Simulation summary

wurtzite gallium(III) nitride, fluorine–phosphorus complex ($\mathrm{F_{N}}$–$\mathrm{P_{N}}$) by HSE06 -> complex binding energy (> 0 is attractive) for Fermi energy at the valence band edge -0.07 eV, complex binding energy (> 0 is attractive) for Fermi energy at mid-gap 0.09 eV, complex binding energy (> 0 is attractive) for Fermi energy at the conduction band edge 0.92 eV, complex binding energy (> 0 is attractive) for neutral defects 0.92 eV
baddeleyite-type hafnia, strontium–tungsten complex ($\mathrm{Sr_{Hf}}$–$\mathrm{W_{Hf}}$) by r2SCAN (remark: the host may rearrange around Sr_Hf–W_Hf(+2); the host may rearrange around Sr_Hf(0)) -> complex binding energy (> 0 is attractive) for ($\mathrm{Sr_{Hf}}$–$\mathrm{W_{Hf}}$) (q = +2) from $\mathrm{Sr_{Hf}}$ (q = 0) + $\mathrm{W_{Hf}}$ (q = +2) 0.39 eV
diamond cubic silicon in Fd$\bar{3}$m, no. 227, indium–fluorine complex ($\mathrm{In_{Si}}$–$\mathrm{F_{i}}$) by HSE06 -> complex binding energy (> 0 is attractive) for Fermi energy at the valence band edge 0.64 eV, complex binding energy (> 0 is attractive) for Fermi energy at mid-gap 0.78 eV, complex binding energy (> 0 is attractive) for Fermi energy at the conduction band edge 0.10 eV, complex binding energy (> 0 is attractive) for neutral defects 1.79 eV
cubic calcium fluoride, yttrium–vacancy complex ($\mathrm{Y_{Ca}}$–$\mathrm{Vac_{Ca}}$) by HSE06 -> complex binding energy (> 0 is attractive) for ($\mathrm{Y_{Ca}}$–$\mathrm{Vac_{Ca}}$) (q = 0) from $\mathrm{Y_{Ca}}$ (q = +1) + $\mathrm{Vac_{Ca}}$ (q = -1) 0.74 eV, complex binding energy (> 0 is attractive) for ($\mathrm{Y_{Ca}}$–$\mathrm{Vac_{Ca}}$) (q = -1) from $\mathrm{Y_{Ca}}$ (q = +1) + $\mathrm{Vac_{Ca}}$ (q = -2) 1.05 eV
4H-silicon carbide, carbon–scandium complex ($\mathrm{C_{Si}}$–$\mathrm{Sc_{Si}}$) by HSE06 -> complex binding energy (> 0 is attractive) for Fermi energy at the valence band edge 0.95 eV, complex binding energy (> 0 is attractive) for Fermi energy at mid-gap 0.08 eV, complex binding energy (> 0 is attractive) for Fermi energy at the conduction band edge 0.08 eV, complex binding energy (> 0 is attractive) for neutral defects 0.73 eV
hexagonal lanthana, germanium–hafnium complex ($\mathrm{Ge_{La}}$–$\mathrm{Hf_{La}}$) by HSE06 (remark: the host may rearrange around Ge_La–Hf_La(-2)) -> complex binding energy (> 0 is attractive) for Fermi energy at the conduction band edge -0.03 eV
bixbyite indium(III) oxide in Ia$\bar{3}$, no. 206, zirconium–vacancy complex ($\mathrm{Zr_{In}}$–$\mathrm{Vac_{O}}$) by HSE06 -> complex binding energy (> 0 is attractive) for ($\mathrm{Zr_{In}}$–$\mathrm{Vac_{O}}$) (q = +3) from $\mathrm{Zr_{In}}$ (q = +1) + $\mathrm{Vac_{O}}$ (q = +2) -1.00 eV, complex binding energy (> 0 is attractive) for ($\mathrm{Zr_{In}}$–$\mathrm{Vac_{O}}$) (q = +2) from $\mathrm{Zr_{In}}$ (q = +1) + $\mathrm{Vac_{O}}$ (q = +1) -0.80 eV, complex binding energy (> 0 is attractive) for ($\mathrm{Zr_{In}}$–$\mathrm{Vac_{O}}$) (q = +1) from $\mathrm{Zr_{In}}$ (q = +1) + $\mathrm{Vac_{O}}$ (q = +1) + e⁻ -0.57 eV
ordered Hf$_{0.5}$Zr$_{0.5}$O$_2$ in Pc, no. 7, scandium–hydrogen complex ($\mathrm{Sc_{Hf}}$–$\mathrm{H_{i}}$), ordered arrangement of the alloy atoms by PBE0 -> complex binding energy (> 0 is attractive) for ($\mathrm{Sc_{Hf}}$–$\mathrm{H_{i}}$) (q = +1) from $\mathrm{Sc_{Hf}}$ (q = 0) + $\mathrm{H_{i}}$ (q = +1) 0.22 eV, complex binding energy (> 0 is attractive) for ($\mathrm{Sc_{Hf}}$–$\mathrm{H_{i}}$) (q = 0) from $\mathrm{Sc_{Hf}}$ (q = -1) + $\mathrm{H_{i}}$ (q = +1) 0.41 eV, complex binding energy (> 0 is attractive) for ($\mathrm{Sc_{Hf}}$–$\mathrm{H_{i}}$) (q = -2) from $\mathrm{Sc_{Hf}}$ (q = -1) + $\mathrm{H_{i}}$ (q = -1) -0.01 eV
alpha-quartz silicon dioxide, carbon–magnesium complex ($\mathrm{C_{Si}}$–$\mathrm{Mg_{Si}}$) by HSE06 (remark: C_Si–Mg_Si can rearrange into a lower defect; the host may rearrange around Mg_Si(0)) -> complex binding energy (> 0 is attractive) for ($\mathrm{C_{Si}}$–$\mathrm{Mg_{Si}}$) (q = 0) from $\mathrm{C_{Si}}$ (q = 0) + $\mathrm{Mg_{Si}}$ (q = 0) 1.53 eV
sapphire (aluminum oxide), gallium–zinc complex ($\mathrm{Ga_{Al}}$–$\mathrm{Zn_{Al}}$) by PBE0 (remark: some electrons of Ga_Al–Zn_Al(-3) may be the host's own; some electrons of Ga_Al(-2) may be the host's own) -> complex binding energy (> 0 is attractive) for ($\mathrm{Ga_{Al}}$–$\mathrm{Zn_{Al}}$) (q = -3) from $\mathrm{Ga_{Al}}$ (q = -2) + $\mathrm{Zn_{Al}}$ (q = -1) -0.72 eV
wurtzite zinc(II) oxide in P6$_3$mc, no. 186, copper–vacancy complex ($\mathrm{Cu_{Zn}}$–$\mathrm{Vac_{Zn}}$) by PBE0 -> complex binding energy (> 0 is attractive) for ($\mathrm{Cu_{Zn}}$–$\mathrm{Vac_{Zn}}$) (q = +1) from $\mathrm{Cu_{Zn}}$ (q = 0) + $\mathrm{Vac_{Zn}}$ (q = +1) 0.37 eV, complex binding energy (> 0 is attractive) for ($\mathrm{Cu_{Zn}}$–$\mathrm{Vac_{Zn}}$) (q = 0) from $\mathrm{Cu_{Zn}}$ (q = 0) + $\mathrm{Vac_{Zn}}$ (q = 0) 0.34 eV, complex binding energy (> 0 is attractive) for ($\mathrm{Cu_{Zn}}$–$\mathrm{Vac_{Zn}}$) (q = -1) from $\mathrm{Cu_{Zn}}$ (q = 0) + $\mathrm{Vac_{Zn}}$ (q = -1) 0.34 eV, complex binding energy (> 0 is attractive) for ($\mathrm{Cu_{Zn}}$–$\mathrm{Vac_{Zn}}$) (q = -2) from $\mathrm{Cu_{Zn}}$ (q = 0) + $\mathrm{Vac_{Zn}}$ (q = -2) 0.27 eV
m-zirconium dioxide, magnesium–titanium complex ($\mathrm{Mg_{Zr}}$–$\mathrm{Ti_{Zr}}$) by PBE0 -> complex binding energy (> 0 is attractive) for ($\mathrm{Mg_{Zr}}$–$\mathrm{Ti_{Zr}}$) (q = 0) from $\mathrm{Mg_{Zr}}$ (q = 0) + $\mathrm{Ti_{Zr}}$ (q = 0) 0.22 eV, complex binding energy (> 0 is attractive) for ($\mathrm{Mg_{Zr}}$–$\mathrm{Ti_{Zr}}$) (q = -2) from $\mathrm{Mg_{Zr}}$ (q = -2) + $\mathrm{Ti_{Zr}}$ (q = 0) 0.23 eV, complex binding energy (> 0 is attractive) for ($\mathrm{Mg_{Zr}}$–$\mathrm{Ti_{Zr}}$) (q = -3) from $\mathrm{Mg_{Zr}}$ (q = -2) + $\mathrm{Ti_{Zr}}$ (q = -1) -0.32 eV